| Compound | Space group | Functional | Result |
|---|---|---|---|
| C14H10ClNO2 | P-1 | r2SCAN+rVV10 | effective hole mass parallel to b 4.4 m_0; hole effective mass at 25 degrees from the direction perpendicular to the bc plane 42 m_0 |
| Mg2ZrTiN4 | P2/m | r²SCAN | effective mass of holes at 3° to the c-axis 0.37 m_0; effective hole mass parallel to b 0.56 m_0; hole effective mass at 3 degrees from the direction perpendicular to the bc plane 1.9 m_0 |
| CdFe2I8 | C2/m | r2SCAN+U+rVV10 | effective hole mass parallel to b 1.4 m_0; hole effective mass mh* at 12° from the (001) normal 5.2 m_0; hole effective mass at 12° from the a axis 9.8 m_0 |
| NaMnPaSe4 | Imma | r2SCAN+rVV10 | hole effective mass along a 0.73 m_0; effective hole mass parallel to b 8.5 m_0; hole effective mass along c 49 m_0 |
| NpI3Cl | Cmcm | r2SCAN+rVV10 | hole effective mass along a 0.96 m_0 |
| PbGe3S4 | Pm | r2SCAN+rVV10 | hole effective mass at 15° from the a axis 0.64 m_0; effective hole mass parallel to b 0.72 m_0; hole effective mass mh* at 15° from the (001) normal 3.5 m_0 |
| BeSeO3 | Pbca | r²SCAN | hole effective mass along a 2.4 m_0; effective hole mass parallel to b 4.0 m_0; hole effective mass along c 4.0 m_0 |
| C9H6Br3N | P-1 | r2SCAN+rVV10 | mh* at 5° from [10−1] 3.0 m_0; mh* at 15° from [110] 4.0 m_0; mh* at 17° from [1−11] 11 m_0 |